Relaxed structures from a DFT study of Pt on Al's site in ScAl7N8 (Cm)

They can include metastable forms and reference structures, such as a clean host or a free molecule. Learned potentials proposed many of the starting structures, and made any amorphous part.

A periodic cell (Al27N32PtSc4, charge -3), relaxed in HSE06 with forces of up to 0.16 eV/Å left:
64
Lattice="-5.0116 6.3218 5.4805 5.0116 6.3218 -5.4805 -5.0257 6.3218 -5.484" pbc="T T T"
Al -0.023 11.033 -8.167
N -0.647 9.452 -7.395
Al -2.518 9.458 -7.302
Al -2.453 12.64 -7.286
N -0.553 12.651 -7.28
N 2.54 6.398 -5.544
Sc 0.007 9.342 -5.466
N -3.061 9.476 -5.466
N 2.087 9.478 -5.464
N -2.94 12.648 -5.454
Al -5.028 15.825 -5.457
N -3.104 15.802 -5.477
Al -4.982 9.472 -5.449
Sc -5.01 12.641 -5.411
Pt 0.468 6.073 -5.148
Al -2.438 11.044 -4.555
N -0.559 11.114 -4.556
Al -2.44 14.256 -4.56
Al -2.546 7.853 -4.521
Al 2.602 7.938 -4.512
N -5.597 10.939 -4.516
N -5.596 14.341 -4.525
N -5.538 8.034 -4.426
N -5.583 17.279 -4.445
N -0.746 7.938 -4.346
Al 0.037 11.057 -2.783
Al -5.007 14.228 -2.75
N -3.07 14.258 -2.754
N 1.966 4.732 -2.655
Al 0.033 4.792 -2.721
Al -4.996 7.938 -2.674
N -3.113 7.899 -2.664
Al 0.025 7.856 -2.722
N 1.954 7.895 -2.693
N -3.063 11.036 -2.749
Al -5.005 11.067 -2.726
N -3.152 4.733 -2.647
N -0.576 12.643 -2.068
N -5.668 12.653 -2.136
N -5.657 9.506 -1.901
Al -2.464 12.653 -1.912
N -0.522 3.143 -1.793
Al -2.433 3.166 -1.814
Al -2.513 6.315 -1.805
N -0.623 6.323 -1.841
Al -7.535 9.496 -1.818
Al -2.421 9.472 -1.824
N -0.517 9.502 -1.812
Al -7.476 12.643 -1.826
Al -4.986 6.334 0.035
N -3.032 6.314 0.049
N -2.882 9.453 -0.001
Sc -4.961 9.67 0.014
N -8.112 12.646 -0.019
Sc -0.219 12.657 -0.033
N -5.571 7.877 0.924
Al -2.5 11.075 0.934
Al -2.449 4.717 0.958
Al -2.444 7.915 0.956
Al -7.641 11.098 0.963
N -5.862 11.009 1.18
N -3.09 4.725 2.746
Al -4.98 7.913 2.698
N -3.095 7.912 2.744

A periodic cell (Al27N32PtSc4, charge +1), relaxed in HSE06:
64
Lattice="-5.0116 6.3218 5.4805 5.0116 6.3218 -5.4805 -5.0257 6.3218 -5.484" pbc="T T T"
Al -0.01 11.064 -8.217
N -0.639 9.486 -7.427
Al -2.521 9.473 -7.326
Al -2.441 12.642 -7.288
N -0.535 12.642 -7.288
N 1.842 6.32 -5.478
Al -5.015 9.448 -5.462
N -3.056 9.475 -5.469
Sc 0.01 9.495 -5.498
N 2.063 9.467 -5.479
Sc -5.048 12.642 -5.451
N -2.982 12.642 -5.477
Al -5.015 15.836 -5.462
N -3.056 15.809 -5.469
Al -2.469 11.081 -4.55
Al -2.469 14.203 -4.55
N -5.603 7.907 -4.532
Al 2.525 7.893 -4.542
Al -2.471 7.971 -4.476
N -5.614 10.933 -4.523
N -0.586 11.151 -4.502
N -5.614 14.351 -4.523
N -5.603 17.377 -4.532
N -0.613 7.946 -4.355
Al -4.956 10.982 -2.793
Al -4.956 14.302 -2.792
N -3.11 4.73 -2.709
N 1.962 4.757 -2.713
Al -5.022 7.898 -2.737
N -3.11 7.911 -2.709
N 1.962 7.884 -2.713
N -3.062 11.037 -2.736
Al -0.002 11.079 -2.735
N -3.062 14.247 -2.736
Al 0.074 4.75 -2.644
Al 0.074 7.89 -2.644
N -5.556 12.642 -2.092
Al -7.444 12.642 -1.957
N -0.618 6.32 -1.905
N -5.65 9.477 -1.946
N -0.634 12.642 -1.87
N -0.527 3.147 -1.809
Al -2.437 3.158 -1.818
Al -2.512 6.32 -1.83
Al -7.532 9.489 -1.845
Al -2.437 9.482 -1.818
N -0.527 9.493 -1.809
Al -2.541 12.642 -1.839
Al -4.978 6.32 0.031
N -3.023 6.32 0.025
Sc -5.002 9.467 -0.018
N -2.948 9.495 0.002
Sc -9.836 12.642 -0.028
N -7.632 12.642 -0.019
Pt -5.298 12.642 -0.05
Al -2.469 4.711 0.938
Al -2.469 7.93 0.938
Al -2.487 11.069 0.938
N -5.597 7.811 0.978
Al -7.482 10.992 1.005
N -5.624 11.016 1.125
N -3.102 4.748 2.75
Al -5.013 7.883 2.746
N -3.101 7.892 2.75

A periodic cell (Al27N32PtSc4, charge -1), relaxed in HSE06:
64
Lattice="-5.0116 6.3218 5.4805 5.0116 6.3218 -5.4805 -5.0257 6.3218 -5.484" pbc="T T T"
Al -0.01 11.064 -8.211
N -0.65 9.492 -7.449
Al -2.519 9.462 -7.329
Al -2.447 12.637 -7.282
N -0.54 12.638 -7.285
Al -2.517 15.8 -7.339
N -3.057 9.446 -5.475
Sc -0.007 9.43 -5.495
N 2.064 9.437 -5.478
N -2.975 12.633 -5.466
N -3.04 15.81 -5.474
Al -4.995 15.858 -5.472
Al -5.01 9.412 -5.446
Sc -5.046 12.64 -5.383
Al 2.495 7.842 -4.555
Al -2.458 11.052 -4.556
Al -2.445 14.209 -4.558
N -5.613 14.397 -4.558
N -5.613 7.871 -4.531
Al -2.403 7.927 -4.488
N -5.61 10.889 -4.532
N -0.578 11.153 -4.524
N -5.587 17.381 -4.525
N -0.621 8.029 -4.303
Al -4.978 11.006 -2.765
N -3.061 11.022 -2.752
Al 0.002 11.07 -2.758
Al -4.963 14.319 -2.816
N -3.116 4.725 -2.688
N 1.969 4.752 -2.702
Al -5.02 7.884 -2.744
N -3.11 7.888 -2.711
Al 0.047 7.89 -2.654
N 1.952 7.867 -2.708
N -3.051 14.25 -2.749
Al 0.071 4.745 -2.593
N -5.575 12.692 -2.28
N -5.662 9.45 -1.983
Al -7.41 12.642 -1.979
N -0.625 12.64 -1.906
Al -2.429 3.148 -1.81
N -0.523 3.119 -1.772
Al -2.497 6.313 -1.819
N -0.606 6.324 -1.836
Al -2.431 9.474 -1.828
N -0.52 9.517 -1.789
Al -2.54 12.626 -1.845
Pt -5.259 12.443 -0.18
Sc -9.832 12.631 -0.052
Al -4.972 6.327 0.029
N -3.014 6.31 0.035
N -2.95 9.493 -0.008
Sc -5.019 9.57 -0.033
N -7.648 12.599 -0.049
N -3.115 12.586 -0.029
Al -2.461 4.679 0.933
Al -2.467 7.941 0.928
Al -2.481 11.064 0.929
N -5.58 7.832 0.951
Al -7.443 10.996 1.022
N -5.635 10.957 1.256
N -3.1 4.736 2.736
Al -5.014 7.893 2.724
N -3.11 7.895 2.735

A periodic cell (Al27N32PtSc4, net moment 3 μB), relaxed in HSE06 with forces of up to 0.17 eV/Å left:
64
Lattice="-5.0116 6.3218 5.4805 5.0116 6.3218 -5.4805 -5.0257 6.3218 -5.484" pbc="T T T"
Al 0.016 11.044 -8.189
N -0.643 9.476 -7.408
Al -2.525 9.477 -7.326
Al -2.452 12.642 -7.303
N -0.543 12.642 -7.299
Al -2.526 15.807 -7.326
N 2.236 6.32 -5.468
Sc -0.008 9.443 -5.481
Al -4.988 9.479 -5.462
N -3.048 9.481 -5.474
N 2.061 9.468 -5.478
Sc -5.024 12.642 -5.453
N -2.958 12.642 -5.478
Al -4.988 15.805 -5.462
N -3.048 15.804 -5.474
Al -2.459 11.066 -4.553
Al -2.459 14.218 -4.554
Al -2.543 7.878 -4.524
Al 2.599 7.942 -4.516
N -5.562 8.005 -4.475
N -5.611 10.956 -4.517
N -0.578 11.134 -4.523
N -5.612 14.329 -4.517
N -5.562 17.279 -4.476
N -0.678 7.88 -4.396
Al -4.994 11.014 -2.766
Al 0.027 11.067 -2.758
Al -4.994 14.27 -2.766
N -3.099 4.727 -2.694
Al 0.026 4.761 -2.689
N 1.935 4.755 -2.725
Al -4.996 7.918 -2.708
N -3.099 7.913 -2.694
Al 0.026 7.88 -2.688
N 1.935 7.884 -2.726
N -3.08 11.048 -2.738
N -3.08 14.237 -2.738
N -5.614 12.642 -2.012
N -0.596 12.642 -1.983
N -0.618 6.32 -1.889
N -5.656 9.486 -1.927
Al -2.469 12.642 -1.886
N -0.525 3.147 -1.813
Al -2.438 3.156 -1.823
Al -2.509 6.32 -1.826
Al -2.439 9.484 -1.823
N -0.526 9.493 -1.814
Al -7.516 12.642 -1.849
Al -4.986 6.32 0.025
N -3.035 6.32 0.026
Sc -5.02 9.519 -0.001
N -2.951 9.495 0.002
N -8.026 12.642 -0.016
Pt -4.908 12.642 -0.043
Sc -0.079 12.642 -0.015
Al -2.468 4.72 0.939
Al -2.468 7.921 0.939
N -5.589 7.829 0.958
Al -2.413 11.021 0.964
Al -7.555 11.083 0.957
N -5.69 11.082 1.084
N -3.088 4.74 2.744
Al -4.985 7.895 2.722
N -3.088 7.901 2.744

A periodic cell (Al27N32PtSc4, charge +3), relaxed in DD-RSH-CAM with forces of up to 0.28 eV/Å left:
64
Lattice="-5.0116 6.3218 5.4805 5.0116 6.3218 -5.4805 -5.0257 6.3218 -5.484" pbc="T T T"
Al -0.004 11.079 -8.227
N -0.624 9.503 -7.412
Al -2.511 9.482 -7.33
Al -2.423 12.652 -7.295
N -0.523 12.652 -7.297
N 1.791 6.331 -5.471
Al -5.015 9.481 -5.468
N -3.047 9.493 -5.474
N 2.072 9.488 -5.486
Sc 0.033 9.553 -5.509
N -2.981 12.652 -5.492
Al -5.014 15.824 -5.468
N -3.047 15.812 -5.474
Al -2.467 11.105 -4.557
Al -2.467 14.2 -4.557
N -5.598 7.936 -4.543
Al 2.541 7.927 -4.541
Al -2.539 7.986 -4.492
N -5.606 10.969 -4.499
N -0.583 11.164 -4.501
N -5.606 14.335 -4.5
N -5.598 17.369 -4.543
N -0.612 7.848 -4.449
Al -4.926 10.954 -2.793
Al -4.926 14.351 -2.794
N -3.098 4.739 -2.725
N 1.973 4.761 -2.727
Al -5.016 7.903 -2.746
N -3.098 7.922 -2.725
N 1.973 7.899 -2.727
N -3.058 11.05 -2.736
Al 0.006 11.094 -2.738
N -3.058 14.255 -2.736
Al 0.113 4.768 -2.633
Al 0.112 7.892 -2.634
N -0.611 6.33 -1.958
N -5.635 9.48 -1.932
Al -7.49 12.652 -1.948
N -5.549 12.653 -1.938
Al -2.538 12.653 -1.858
N -0.64 12.652 -1.875
Al -2.431 3.174 -1.828
N -0.521 3.178 -1.842
Al -2.513 6.331 -1.843
Al -7.521 9.501 -1.85
Al -2.43 9.487 -1.829
N -0.52 9.482 -1.842
Al -4.968 6.33 0.026
N -3.01 6.331 0.013
Sc -0.021 6.33 0.005
Sc -4.978 9.43 -0.028
N -2.939 9.495 -0.007
Sc -9.87 12.653 -0.032
N -7.653 12.653 -0.013
Pt -5.348 12.651 -0.011
Al -2.462 4.733 0.938
Al -2.462 7.928 0.938
Al -2.47 11.056 0.939
N -5.595 7.818 0.979
Al -7.55 10.998 0.988
N -5.624 11.134 1.033
Al -5.006 7.889 2.742
N -3.09 4.763 2.751
N -3.089 7.898 2.751

A periodic cell (Al27N32PtSc4, charge +2, net moment 1 μB), relaxed in DD-RSH-CAM:
64
Lattice="-5.0116 6.3218 5.4805 5.0116 6.3218 -5.4805 -5.0257 6.3218 -5.484" pbc="T T T"
Al -0.009 11.066 -8.215
N -0.628 9.485 -7.409
Al -2.514 9.471 -7.325
Al -2.431 12.642 -7.285
N -0.531 12.642 -7.288
Al -5.013 9.453 -5.464
N -3.042 9.469 -5.463
Sc 0.009 9.495 -5.488
N 2.055 9.466 -5.48
N -2.978 12.642 -5.478
Al -5.013 15.831 -5.464
N -3.042 15.815 -5.463
Sc -5.045 12.642 -5.443
Al -2.466 11.086 -4.551
Al -2.465 14.199 -4.551
N -5.604 7.915 -4.533
Al 2.529 7.9 -4.539
Al -2.502 7.956 -4.474
N -5.615 10.933 -4.516
N -0.583 11.144 -4.503
N -5.614 14.351 -4.516
N -5.604 17.37 -4.533
N -0.612 7.831 -4.369
Al -4.943 10.963 -2.802
Al -4.943 14.321 -2.802
N -3.107 4.732 -2.711
N 1.966 4.755 -2.713
Al -5.02 7.896 -2.735
N -3.107 7.909 -2.711
N 1.966 7.886 -2.713
N -3.062 11.036 -2.739
Al 0.002 11.081 -2.736
N -3.062 14.248 -2.739
Al 0.09 4.767 -2.624
Al 0.09 7.873 -2.624
N -5.555 12.642 -2.056
Al -7.465 12.642 -1.969
N -0.617 6.32 -1.898
N -5.639 9.478 -1.929
Al -2.541 12.642 -1.853
N -0.638 12.642 -1.877
Al -2.439 3.16 -1.82
N -0.527 3.16 -1.827
Al -2.513 6.32 -1.826
Al -7.525 9.491 -1.845
Al -2.439 9.48 -1.82
N -0.526 9.48 -1.827
Pt -5.33 12.642 -0.066
Al -4.975 6.32 0.033
N -3.022 6.32 0.026
Sc -5.003 9.468 -0.007
N -2.957 9.496 0
Sc -9.858 12.642 -0.032
N -7.644 12.642 -0.031
N -3.199 12.642 -0.007
Al -2.469 4.711 0.936
Al -2.469 7.929 0.936
Al -2.482 11.062 0.941
N -5.594 7.818 0.978
Al -7.514 11.007 1.007
N -5.623 11.132 1.111
N -3.097 4.746 2.748
Al -5.01 7.882 2.744
N -3.097 7.894 2.748

A periodic cell (Al27N32PtSc4, charge +1), relaxed in DD-RSH-CAM with forces of up to 0.17 eV/Å left:
64
Lattice="-5.0116 6.3218 5.4805 5.0116 6.3218 -5.4805 -5.0257 6.3218 -5.484" pbc="T T T"
Al -0.011 11.066 -8.208
N -0.629 9.484 -7.412
Al -2.512 9.472 -7.327
Al -2.436 12.642 -7.279
N -0.537 12.642 -7.283
Al -5.007 9.433 -5.465
Sc -0.011 9.432 -5.472
N -3.032 9.454 -5.46
N 2.042 9.451 -5.481
N -2.969 12.642 -5.466
N -3.033 15.83 -5.46
Al -5.007 15.851 -5.465
Sc -5.04 12.642 -5.393
Al -2.456 11.074 -4.553
Al -2.456 14.21 -4.553
N -5.606 7.902 -4.528
Al -2.465 7.933 -4.461
Al 2.518 7.881 -4.543
N -5.621 10.9 -4.533
N -0.575 11.129 -4.514
N -5.62 14.384 -4.533
N -5.606 17.382 -4.528
N -0.608 7.81 -4.308
Al -4.952 10.967 -2.814
Al -4.952 14.317 -2.814
N -3.113 4.737 -2.701
N 1.963 4.759 -2.704
Al -5.023 7.896 -2.727
N -3.113 7.903 -2.701
N 1.963 7.881 -2.704
N -3.061 11.032 -2.748
Al 0.002 11.075 -2.744
N -3.061 14.252 -2.748
Al 0.072 4.781 -2.608
Al 0.072 7.86 -2.608
N -5.558 12.642 -2.171
Al -7.447 12.642 -1.996
N -5.64 9.478 -1.932
Al -2.54 12.642 -1.858
N -0.632 12.642 -1.893
Al -2.443 3.159 -1.817
N -0.529 3.151 -1.817
Al -2.508 6.32 -1.808
N -0.615 6.32 -1.828
Al -7.524 9.49 -1.846
Al -2.443 9.482 -1.817
N -0.529 9.49 -1.817
Pt -5.325 12.642 -0.155
N -7.643 12.642 -0.057
Al -4.977 6.32 0.034
N -3.026 6.32 0.038
Sc -5.023 9.531 0.009
N -2.97 9.511 0
Sc -9.85 12.642 -0.041
N -3.178 12.642 -0.034
Al -2.474 4.695 0.928
Al -2.474 7.945 0.928
Al -2.493 11.081 0.937
N -5.587 7.833 0.967
Al -7.477 11.029 1.019
N -5.62 11.152 1.173
N -3.101 4.738 2.739
Al -5.009 7.888 2.737
N -3.101 7.902 2.739

A periodic cell (Al27N32PtSc4, net moment 1 μB), relaxed in DD-RSH-CAM:
64
Lattice="-5.0116 6.3218 5.4805 5.0116 6.3218 -5.4805 -5.0257 6.3218 -5.484" pbc="T T T"
Al -0.012 11.065 -8.209
N -0.641 9.487 -7.43
Al -2.517 9.472 -7.328
Al -2.445 12.642 -7.28
N -0.542 12.642 -7.281
Al -5.008 9.428 -5.46
Sc -0.012 9.429 -5.482
N -3.044 9.46 -5.465
N 2.049 9.453 -5.48
N -2.974 12.642 -5.465
N -3.044 15.824 -5.465
Al -5.008 15.857 -5.46
Sc -5.045 12.642 -5.398
Al -2.457 11.071 -4.551
Al -2.457 14.213 -4.551
N -5.604 7.897 -4.524
Al -2.438 7.945 -4.464
Al 2.516 7.878 -4.545
N -5.619 10.897 -4.541
N -0.578 11.138 -4.514
N -5.619 14.387 -4.541
N -5.604 17.387 -4.523
N -0.617 7.931 -4.287
Al -4.967 10.981 -2.808
Al -4.967 14.303 -2.808
N -3.115 4.737 -2.698
N 1.959 4.76 -2.702
Al -5.024 7.897 -2.729
N -3.115 7.904 -2.698
N 1.959 7.881 -2.702
N -3.063 11.031 -2.746
Al 0 11.075 -2.745
N -3.063 14.252 -2.746
Al 0.06 4.759 -2.621
Al 0.059 7.882 -2.621
N -5.567 12.642 -2.225
Al -7.427 12.642 -1.982
N -5.652 9.475 -1.95
N -0.629 12.642 -1.892
N -0.528 3.133 -1.794
Al -2.439 3.156 -1.815
Al -2.505 6.32 -1.814
N -0.614 6.32 -1.841
Al -7.529 9.491 -1.848
Al -2.438 9.484 -1.815
N -0.527 9.508 -1.794
Al -2.54 12.642 -1.848
Pt -5.285 12.642 -0.146
Al -4.978 6.32 0.035
N -3.023 6.32 0.037
Sc -5.024 9.534 -0.001
N -2.962 9.51 0
Sc -9.84 12.642 -0.038
N -7.641 12.642 -0.046
N -3.144 12.642 -0.027
Al -2.471 4.692 0.931
Al -2.471 7.948 0.931
Al -2.496 11.084 0.935
N -5.589 7.824 0.966
Al -7.45 11.017 1.017
N -5.629 11.031 1.194
N -3.104 4.741 2.74
Al -5.011 7.888 2.735
N -3.104 7.899 2.74

A periodic cell (Al27N32PtSc4, charge -1, net moment 2 μB), relaxed in DD-RSH-CAM:
64
Lattice="-5.0116 6.3218 5.4805 5.0116 6.3218 -5.4805 -5.0257 6.3218 -5.484" pbc="T T T"
Al 0.027 11.033 -8.181
N -0.639 9.469 -7.405
Al -2.519 9.476 -7.327
Al -2.448 12.642 -7.316
N -0.544 12.642 -7.305
Sc -0.009 9.386 -5.472
Al -4.977 9.486 -5.456
N -3.051 9.492 -5.482
N 2.074 9.467 -5.474
Sc -5.007 12.642 -5.451
N -2.94 12.642 -5.486
Al -4.977 15.798 -5.456
N -3.051 15.792 -5.482
Pt 0.302 6.32 -5.425
Al -2.444 11.061 -4.56
Al -2.444 14.223 -4.56
Al -2.562 7.865 -4.528
Al 2.633 7.945 -4.526
N -5.536 8.027 -4.46
N -5.604 10.963 -4.515
N -0.563 11.118 -4.54
N -5.604 14.321 -4.515
N -5.536 17.257 -4.46
N -0.739 7.879 -4.376
Al -4.993 11.041 -2.751
Al 0.05 11.066 -2.774
Al -4.993 14.244 -2.751
N -3.101 4.727 -2.676
Al 0.007 4.76 -2.707
N 1.936 4.755 -2.738
Al -4.985 7.929 -2.7
N -3.102 7.913 -2.676
Al 0.007 7.88 -2.707
N 1.936 7.886 -2.738
N -3.067 11.045 -2.748
N -3.067 14.239 -2.748
N -5.604 12.642 -1.996
N -0.564 12.642 -2.038
N -0.616 6.32 -1.882
N -5.65 9.494 -1.924
Al -2.434 12.642 -1.915
N -0.52 3.141 -1.81
Al -2.432 3.154 -1.821
Al -2.507 6.32 -1.821
Al -7.53 9.486 -1.846
Al -2.431 9.486 -1.821
N -0.52 9.499 -1.81
Al -7.484 12.642 -1.816
Al -4.986 6.32 0.022
N -3.034 6.32 0.029
N -2.938 9.495 0.006
Sc -5.021 9.576 0.009
N -8.079 12.642 -0.014
N -2.547 12.642 -0.031
Sc -0.148 12.642 -0.031
Al -2.458 4.72 0.94
N -5.575 7.845 0.941
Al -2.458 7.92 0.94
Al -2.378 11.018 0.955
Al -7.574 11.098 0.953
N -5.75 11.083 1.105
N -3.071 4.736 2.741
Al -4.961 7.896 2.706
N -3.072 7.904 2.741

A periodic cell (Al27N32PtSc4, charge -2, net moment 1 μB), relaxed in DD-RSH-CAM:
64
Lattice="-5.0116 6.3218 5.4805 5.0116 6.3218 -5.4805 -5.0257 6.3218 -5.484" pbc="T T T"
Al 0.012 11.031 -8.163
N -0.643 9.459 -7.393
Al -2.52 9.464 -7.308
Al -2.454 12.642 -7.286
N -0.553 12.642 -7.285
Sc -0.012 9.34 -5.458
Al -4.986 9.464 -5.457
N -3.058 9.477 -5.468
N 2.069 9.463 -5.462
N -2.952 12.642 -5.46
Al -4.987 15.821 -5.457
N -3.059 15.807 -5.469
Sc -5.026 12.642 -5.401
Pt 0.449 6.316 -5.167
Al -2.449 11.05 -4.553
Al -2.45 14.235 -4.553
Al -2.57 7.85 -4.516
Al 2.61 7.931 -4.502
N -5.611 10.924 -4.535
N -0.569 11.104 -4.548
N -5.611 14.361 -4.535
N -5.545 8.016 -4.442
N -5.546 17.27 -4.442
N -0.763 7.878 -4.333
Al -5.016 11.055 -2.761
Al 0.034 11.06 -2.778
Al -5.016 14.23 -2.761
N -3.117 4.734 -2.657
N 1.951 4.743 -2.689
Al 0.018 4.78 -2.695
Al -4.998 7.932 -2.682
N -3.116 7.908 -2.658
Al 0.018 7.861 -2.695
N 1.951 7.898 -2.69
N -3.075 11.037 -2.748
N -3.075 14.247 -2.748
N -5.666 12.643 -2.165
N -0.581 12.642 -2.053
N -5.653 9.504 -1.912
Al -2.461 12.642 -1.913
N -0.529 3.137 -1.802
Al -2.439 3.156 -1.811
Al -2.509 6.321 -1.8
N -0.62 6.32 -1.836
Al -7.531 9.499 -1.827
Al -2.438 9.485 -1.811
N -0.528 9.503 -1.803
Al -7.47 12.642 -1.843
Al -4.992 6.321 0.034
N -3.039 6.32 0.049
N -2.942 9.5 0.018
Sc -5.023 9.624 0.022
N -8.09 12.642 -0.024
N -2.503 12.644 -0.04
Sc -0.171 12.643 -0.035
N -5.581 7.859 0.932
Al -2.46 4.712 0.953
Al -2.46 7.929 0.953
Al -2.403 11.033 0.978
Al -7.584 11.111 0.964
N -5.778 11.082 1.149
N -3.097 4.723 2.743
Al -4.978 7.903 2.703
N -3.097 7.918 2.743

A periodic cell (Al27N32PtSc4, charge -3), relaxed in DD-RSH-CAM:
64
Lattice="-5.0116 6.3218 5.4805 5.0116 6.3218 -5.4805 -5.0257 6.3218 -5.484" pbc="T T T"
Al -0.026 11.033 -8.173
N -0.648 9.452 -7.402
Al -2.518 9.462 -7.303
Al -2.453 12.64 -7.285
N -0.553 12.654 -7.282
Al -2.529 15.813 -7.302
N 2.535 6.422 -5.533
Sc -0.003 9.378 -5.466
N -3.053 9.477 -5.464
N 2.077 9.478 -5.461
N -2.944 12.652 -5.455
Al -5.029 15.825 -5.458
N -3.108 15.802 -5.479
Al -4.972 9.475 -5.446
Sc -5.013 12.642 -5.415
Pt 0.475 5.971 -5.161
Al -2.444 11.052 -4.552
Al -2.447 14.257 -4.558
Al -2.523 7.856 -4.518
Al 2.622 7.955 -4.508
N -5.599 10.936 -4.519
N -0.569 11.135 -4.55
N -5.597 14.345 -4.531
N -5.533 8.04 -4.426
N -5.589 17.281 -4.45
N -0.73 7.972 -4.341
Al 0.035 11.063 -2.781
Al -5.011 14.231 -2.761
N -3.072 14.258 -2.751
Al 0.033 4.785 -2.716
Al -4.991 7.942 -2.679
N -3.109 7.901 -2.665
Al 0.02 7.867 -2.721
N 1.95 7.891 -2.702
N -3.064 11.041 -2.746
Al -5.008 11.067 -2.728
N -3.158 4.73 -2.646
N 1.967 4.733 -2.649
N -5.679 12.657 -2.168
N -0.576 12.645 -2.06
N -5.663 9.505 -1.907
Al -2.463 12.658 -1.901
N -0.523 3.138 -1.783
Al -2.432 3.164 -1.812
Al -2.515 6.314 -1.81
N -0.625 6.325 -1.85
Al -2.419 9.474 -1.822
N -0.519 9.511 -1.808
Al -7.474 12.644 -1.829
Al -4.981 6.338 0.034
N -3.024 6.313 0.047
N -2.876 9.441 -0.002
Sc -4.957 9.646 0.011
N -8.096 12.646 -0.013
Sc -0.205 12.662 -0.029
N -5.58 7.864 0.929
Al -2.504 11.074 0.931
Al -2.448 4.715 0.961
Al -2.441 7.914 0.959
Al -7.638 11.092 0.966
N -5.874 10.966 1.202
N -3.093 4.724 2.746
Al -4.981 7.912 2.699
N -3.098 7.914 2.746

A periodic cell (Al27N32PtSc4, charge +1, net moment 2 μB), relaxed in DD-RSH-CAM:
64
Lattice="-5.0116 6.3218 5.4805 5.0116 6.3218 -5.4805 -5.0257 6.3218 -5.484" pbc="T T T"
Al -0.009 11.062 -8.219
N -0.641 9.486 -7.427
Al -2.521 9.473 -7.326
Al -2.441 12.642 -7.289
N -0.536 12.642 -7.29
N 1.846 6.32 -5.477
Al -5.017 9.451 -5.46
N -3.057 9.476 -5.468
Sc 0.012 9.503 -5.5
N 2.065 9.469 -5.479
Sc -5.046 12.642 -5.455
N -2.98 12.642 -5.478
Al -5.017 15.833 -5.46
N -3.057 15.808 -5.468
N -5.603 7.911 -4.53
Al 2.527 7.898 -4.54
Al -2.468 7.971 -4.477
N -5.613 10.936 -4.522
Al -2.468 11.083 -4.549
N -0.587 11.154 -4.499
Al -2.468 14.201 -4.549
N -5.613 14.348 -4.522
N -5.603 17.373 -4.53
N -0.615 7.958 -4.359
Al -4.96 10.982 -2.793
Al -4.96 14.302 -2.792
N -3.109 4.729 -2.711
N 1.958 4.756 -2.713
Al -5.02 7.9 -2.738
N -3.109 7.911 -2.711
N 1.958 7.885 -2.713
N -3.066 11.038 -2.735
Al 0 11.081 -2.735
N -3.066 14.246 -2.735
Al 0.07 4.749 -2.649
Al 0.07 7.891 -2.649
N -5.558 12.642 -2.084
Al -7.444 12.642 -1.952
N -0.619 6.32 -1.91
N -5.652 9.477 -1.947
N -0.634 12.642 -1.871
N -0.527 3.146 -1.808
Al -2.436 3.157 -1.818
Al -2.512 6.32 -1.833
Al -7.533 9.489 -1.846
Al -2.436 9.483 -1.819
N -0.527 9.494 -1.808
Al -2.54 12.642 -1.841
Al -4.981 6.32 0.034
N -3.024 6.32 0.023
Sc -5 9.46 -0.02
N -2.946 9.493 0.001
Sc -9.843 12.642 -0.025
N -7.635 12.642 -0.016
Pt -5.285 12.642 -0.042
Al -2.466 4.712 0.938
Al -2.465 7.929 0.938
Al -2.485 11.064 0.94
N -5.599 7.808 0.981
Al -7.479 10.992 1.003
N -5.627 11.004 1.122
N -3.1 4.75 2.75
Al -5.012 7.881 2.746
N -3.1 7.89 2.75

A periodic cell (Al27N32PtSc4, charge -1), relaxed in DD-RSH-CAM:
64
Lattice="-5.0116 6.3218 5.4805 5.0116 6.3218 -5.4805 -5.0257 6.3218 -5.484" pbc="T T T"
Al -0.009 11.061 -8.21
N -0.649 9.49 -7.447
Al -2.519 9.463 -7.329
Al -2.448 12.637 -7.284
N -0.542 12.639 -7.286
Al -2.517 15.8 -7.339
N -3.058 9.449 -5.476
Sc -0.008 9.44 -5.492
N 2.064 9.438 -5.478
N -2.974 12.634 -5.467
N -3.039 15.807 -5.473
Al -4.995 15.854 -5.469
Al -5.012 9.415 -5.446
Sc -5.045 12.641 -5.393
Al 2.496 7.844 -4.556
Al -2.455 11.054 -4.556
Al -2.444 14.207 -4.556
N -5.611 14.394 -4.557
N -5.613 7.878 -4.528
Al -2.404 7.93 -4.488
N -5.61 10.893 -4.535
N -0.578 11.159 -4.522
N -5.586 17.375 -4.521
N -0.63 8.048 -4.299
Al -4.98 11.008 -2.772
N -3.063 11.023 -2.753
Al 0.004 11.071 -2.758
Al -4.966 14.314 -2.816
N -3.116 4.725 -2.688
N 1.966 4.751 -2.703
Al -5.021 7.889 -2.744
N -3.112 7.889 -2.711
Al 0.042 7.894 -2.66
N 1.95 7.868 -2.708
N -3.054 14.248 -2.749
Al 0.067 4.744 -2.6
N -5.576 12.69 -2.273
N -5.661 9.455 -1.979
Al -7.41 12.642 -1.977
N -0.622 12.64 -1.907
Al -2.429 3.146 -1.81
N -0.524 3.118 -1.772
Al -2.498 6.314 -1.821
N -0.608 6.325 -1.844
Al -2.429 9.475 -1.828
N -0.52 9.521 -1.785
Al -2.536 12.625 -1.847
Pt -5.246 12.431 -0.176
Al -4.974 6.327 0.03
N -3.014 6.31 0.033
N -2.949 9.49 -0.008
Sc -5.017 9.56 -0.029
Sc -9.841 12.63 -0.047
N -7.655 12.598 -0.047
N -3.104 12.582 -0.03
Al -2.458 4.679 0.931
Al -2.463 7.94 0.928
Al -2.477 11.06 0.929
N -5.581 7.829 0.954
Al -7.443 10.996 1.022
N -5.639 10.947 1.255
N -3.099 4.736 2.734
Al -5.011 7.891 2.725
N -3.108 7.896 2.734
